DFT results

YAgAl in C2/m / DFT (LDA) (remark: doubtful: it includes the strain energy of another functional's geometry) / ΔE relative to Imm2 22.56 meV atom⁻¹
TiPtO<sub>4</sub> in #10 / SCAN+rVV10 / ΔE relative to Imm2 -10.46 meV atom⁻¹